{"compound": "tetragonal Tl2Ba2CaPd2O8", "space_group": "I4/mmm", "method": "DFT (r2SCAN)", "net magnetic moment [μB/atom]": 0.0}
{"compound": "hexagonal Pt6Sn2Si", "space_group": "P-62m", "method": "DFT (r2SCAN)", "net magnetic moment [μB/atom]": 0.0}
{"compound": "trigonal MgHfFe3Ge", "space_group": "P-3m1", "method": "DFT (r2SCAN)", "net magnetic moment [μB/atom]": 0.0}
{"compound": "orthorhombic manganese ferrite (MnFe2O4)", "space_group": "Cmcm", "method": "r²SCAN+U", "net magnetic moment [μB/atom]": 0.0, "experimental value": "MnFe2O4 (spinel, Fd-3m): saturation moment per atom = 0.714 μB (0 K)"}
{"compound": "hexagonal silicon pyrophosphate (SiP2O7)", "space_group": "P6_3/m", "method": "DFT-PBE", "net magnetic moment [μB/atom]": 0.0}
{"compound": "monoclinic Na2ZnSiS4", "space_group": "Pc", "method": "HSEsol", "net magnetic moment [μB/atom]": 0.0}
{"compound": "rhombohedral MgAl2Se4", "space_group": "R-3m", "method": "r²SCAN+rVV10", "net magnetic moment [μB/atom]": 0.0}
{"compound": "hexagonal Ca2Rh6Pt3B6", "space_group": "P6/mmm", "method": "DFT (r2SCAN)", "net magnetic moment [μB/atom]": 0.0}